Crystal; Case; Method; Remark; Thermodynamic threshold energy at 0 K [eV]
neutral loss of OH on electron ionization of gaseous SiOF(OH) (products: SiOF⁺ + OH + 2 e⁻); -; B2GP-PLYP-D3(BJ)//ωB97X-D3(BJ); not checked against measurements; 15.31
gas-phase dissociative electron attachment e⁻ + MoF5(NHtBu) → MoF4(NHtBu)⁻ + F; -; r²SCAN-D4//ωB97X-D3(BJ); not checked against measurements; 1.54
gas-phase dissociative ionization e⁻ + MoCl2(NCMe)2 → MoCl2(NCMe)⁺ (rearranged) + MeCN + 2 e⁻; NCMe: acetonitrile; B2GP-PLYP-D3(BJ)//ωB97X-D3(BJ); not checked against measurements; 8.17
the gas-phase dissociative ionization e⁻ + HfCl4(NMe3) → HfCl4 + NMe3⁺ + 2 e⁻; -; r²SCAN-D4//ωB97X-D3(BJ); not checked against measurements; 8.45
the gas-phase ion-pair formation e⁻ + SeH(tBu) → Se(tBu)⁺ + H⁻ + e⁻; -; PBE0-D3(BJ)//ωB97X-D3(BJ); not checked against measurements; 10.87
the gas-phase ion-pair formation e⁻ + Fe(dmbd)(CO)2 → Fe(CO)2⁻ + dmbd⁺ + e⁻; dmbd: 2,3-dimethylbutadiene; PBE0-D3(BJ)//ωB97X-D3(BJ); "not checked against measurements; a ground state's spin is unsure"; 9.28
dissociative electron ionisation of isolated Co(CO)3(NO) (products: Co(CO)2(NO), CO⁺, 2 e⁻); -; PBE0-D3(BJ)//ωB97X-D3(BJ); not checked against measurements; 15.43
the gas-phase dissociative electron attachment e⁻ + WF2Cl3 → WFCl3⁻ + F; -; B2GP-PLYP-D3(BJ)//ωB97X-D3(BJ); not checked against measurements; 2.44